According to r2SCAN, BHf<sub>2</sub> [Cmcm, No. 63] has an energy of formation of -0.47 eV/atom.
According to r2SCAN, B<sub>3</sub>H<sub>16</sub>P<sub>3</sub>Si<sub>3</sub> [I2<sub>1</sub>2<sub>1</sub>2<sub>1</sub>, No. 24] has an energy of formation of -0.10 eV/atom.
At the PBEsol level, Zr8CoPd6Au2Pb8 [P-42m] shows an energy of formation of -0.42 eV/atom.
According to r2SCAN+rVV10, ZrMoO5 [P21/c] has an energy of formation of -2.78 eV/atom.
According to r2SCAN, LuVN2 [R-3m] has an energy of formation of -1.57 eV/atom.
According to r2SCAN+rVV10, AlGaS<sub>3</sub> [I4<sub>1</sub>/amd, No. 141] (spin polarisation off) has an energy of formation of -0.97 eV/atom.
According to r2SCAN+rVV10, ZrSnSiO6 [P21/c] has an energy of formation of -2.84 eV/atom.
At the r2SCAN level, spinel copper cobalt sulfide shows an energy of formation of -0.52 eV/atom.
According to r2SCAN, MnHf2TaN5 [Cmc21] has an energy of formation of -1.39 eV/atom.
At the r2SCAN level, CuW [P4/nmm, No. 129] shows an energy of formation of 0.28 eV/atom.
According to r2SCAN+rVV10, MnSe [P63mc] has an energy of formation of -0.90 eV/atom. Measurements on MnSe (Fm-3m) find a formation enthalpy of -37 kcal/mol (298 K).
According to r2SCAN+rVV10, BeHfNiS<sub>4</sub> [P4<sub>1</sub>22, No. 91] has an energy of formation of -1.18 eV/atom.
According to r2SCANh, O<sub>4</sub>SiV<sub>2</sub> [Fd-3m, No. 227] has an energy of formation of -2.81 eV/atom.
According to r2SCAN+rVV10, O<sub>5</sub>Sn<sub>3</sub>Ti [P2<sub>1</sub>/c, No. 14] has an energy of formation of -2.04 eV/atom.
According to r2SCAN+rVV10, As<sub>4</sub>Hg<sub>3</sub>I<sub>2</sub>O<sub>12</sub> [P-1, No. 2] has an energy of formation of -1.07 eV/atom.
At the r2SCAN level, GdScV2Ge2 [I4mm] shows an energy of formation of -0.64 eV/atom.
At the r2SCAN level, NdSbTi<sub>5</sub> [R3m, No. 160] shows an energy of formation of -0.38 eV/atom.
At the r2SCANh level, Na5ReO6 [C2/m] shows an energy of formation of -1.89 eV/atom.
According to r2SCAN, C<sub>3</sub>Mn<sub>3</sub>V<sub>2</sub> [C2/m, No. 12] has an energy of formation of -0.27 eV/atom.
According to r2SCAN, Al<sub>2</sub>S<sub>6</sub>Sr<sub>3</sub> [Pbam, No. 55] has an energy of formation of -1.94 eV/atom.
At the r2SCAN+U+rVV10 level, Co<sub>2</sub>F<sub>2</sub>MgO<sub>10</sub>Si<sub>4</sub> [C2/m, No. 12] shows an energy of formation of -2.82 eV/atom.
According to r2SCAN+rVV10, NbSe [P21/m] has an energy of formation of -0.88 eV/atom.
At the r2SCAN level, Al<sub>3</sub>Ni<sub>2</sub>S<sub>8</sub>Zn<sub>3</sub> [P-4, No. 81] shows an energy of formation of -0.89 eV/atom.
At the r2SCAN level, ScSn [I41/amd] (no spin) shows an energy of formation of -0.69 eV/atom.